Computed values

HfZrV2Re2 [Imm2], 1 + 1 superlattice
functional: DFT-PBEsol
mass density: 12.59 g/cc
average nearest-neighbor distance: 2.734 Å
length of lattice vector a: 5.176 Å
lattice parameter b: 5.191 Å
c-axis lattice parameter: 7.307 Å
mean Hf–neighbor distance (16 nearest neighbors): 3.070 Å

AlGaPAs [P4̄m2], superlattice with a 4 + 4 repeat
functional: GFN1-xTB (tight binding)
cell volume per atom: 22.2 Å3/atom